Simulation summary

We ran r2SCAN+rVV10 on a surface Ir atom (bonded to 9 Ir, and to N of the adsorbate; 0.1 Å above the adsorbate-free surface's top heavy atom; one of 2 alike) beside the adsorbed product of the step N2H4 → NH2* + NH2* (N2H4 dissociates at its N-N bond) on bare Ir(111) (coverage 0.98 per nm²) (remark: the product may have lower forms) and found that its shortest bond length Ir-Ir is 2.70 Å, its longest bond length Ir-Ir is 2.77 Å and its bond length Ir-N (to the adsorbate) is 2.06 Å.